Simulation summary

Compound; Symmetry; System; Method; Remark; Result
LaLuO3; R-3, no. 148; at 300 kelvin; r²SCAN; -; "lattice thermal conductivity along the a axis 6.6 W m-1 K-1; b-axis lattice thermal conductivity 6.6 W m-1 K-1; κ_L,c 5.5 W m-1 K-1"
alpha-ZnAl2S4; -; at 600 kelvin; r²SCAN; -; "lattice thermal conductivity κ_L 5.6 W m-1 K-1; isotopically pure lattice thermal conductivity 5.6 W m-1 K-1; lattice thermal conductivity at a crystallite size of 100 nm 3.7 W m-1 K-1; lattice thermal diffusivity 2.5 mm²/s; C_V 2.22 MJ/(m³ K); heat-capacity-weighted anharmonic linewidth-to-frequency ratio in percent 3.2"
SrAlGeF; P4/nmm, no. 129; at 300 kelvin; r²SCAN; "metallic, and in good metals electrons carry most of the heat; the lattice part leaves out scattering by electrons, so may be too high"; "lattice thermal conductivity κ_L 6.5 W m-1 K-1; isotopically pure lattice thermal conductivity 6.6 W m-1 K-1; lattice thermal conductivity at a crystallite size of 100 nm 4.7 W m-1 K-1; lattice thermal diffusivity 3.4 mm²/s; C_V 1.92 MJ/(m³ K); heat-capacity-weighted anharmonic linewidth-to-frequency ratio in percent 1.4"
Cu2MgSiSeS3; Cm, no. 8; at 300 kelvin; r²SCAN; -; "lattice thermal conductivity along the a axis 5.5 W m-1 K-1; b-axis lattice thermal conductivity 5.7 W m-1 K-1; κ_L,c 5.2 W m-1 K-1"
ZnGa2SiAs4; I-42m; at 600 K; r²SCAN; -; "lattice thermal conductivity along the a axis 11 W m-1 K-1; b-axis lattice thermal conductivity 11 W m-1 K-1; κ_L,c 11 W m-1 K-1"
Ba4Ta2WO12; R3m; at 300 K; r²SCAN; -; "lattice thermal conductivity along the a axis 3.4 W m-1 K-1; b-axis lattice thermal conductivity 3.4 W m-1 K-1; κ_L,c 2.0 W m-1 K-1"
Bi3Se4Br; C2/m, no. 12; at 600 kelvin; r²SCAN+rVV10; -; "lattice thermal conductivity κ_L 0.47 W m-1 K-1; isotopically pure lattice thermal conductivity 0.47 W m-1 K-1; lattice thermal conductivity at a crystallite size of 100 nm 0.43 W m-1 K-1; lattice thermal diffusivity 0.33 mm²/s; C_V 1.43 MJ/(m³ K); heat-capacity-weighted anharmonic linewidth-to-frequency ratio in percent 7.4"
thiogallate-type CdAl2Se4; -; at 600 kelvin; r²SCAN+rVV10; -; "lattice thermal conductivity κ_L 2.2 W m-1 K-1; isotopically pure lattice thermal conductivity 2.2 W m-1 K-1; lattice thermal conductivity at a crystallite size of 100 nm 1.4 W m-1 K-1; lattice thermal diffusivity 1.4 mm²/s; C_V 1.58 MJ/(m³ K); heat-capacity-weighted anharmonic linewidth-to-frequency ratio in percent 2.4"
CdZn4Se4S; Imm2, no. 44; at 300 kelvin; r²SCAN; -; "lattice thermal conductivity along the a axis 11 W m-1 K-1; b-axis lattice thermal conductivity 8.2 W m-1 K-1; κ_L,c 9.3 W m-1 K-1"
CuGeON; Pmc2_1, no. 26; at 600 kelvin; r²SCAN; -; "lattice thermal conductivity κ_L 11 W m-1 K-1; isotopically pure lattice thermal conductivity 11 W m-1 K-1; lattice thermal conductivity at a crystallite size of 100 nm 7.0 W m-1 K-1; lattice thermal diffusivity 3.8 mm²/s; C_V 2.85 MJ/(m³ K); heat-capacity-weighted anharmonic linewidth-to-frequency ratio in percent 2.2"
AuIrS2; R-3m, no. 166; at 600 kelvin; r²SCAN; -; "lattice thermal conductivity along the a axis 16 W m-1 K-1; b-axis lattice thermal conductivity 16 W m-1 K-1; κ_L,c 15 W m-1 K-1"
K2MoO2(P2O7); C2/c; at 300 K; r²SCAN; -; "lattice thermal conductivity κ_L 0.80 W m-1 K-1; isotopically pure lattice thermal conductivity 0.80 W m-1 K-1; lattice thermal conductivity at a crystallite size of 100 nm 0.75 W m-1 K-1; lattice thermal diffusivity 0.42 mm²/s; C_V 1.90 MJ/(m³ K); heat-capacity-weighted anharmonic linewidth-to-frequency ratio in percent 4.4"